Computed values

gaseous Ir(C2H4)2(CH3) by ωB97X-D3(BJ) -> μ 0.64 D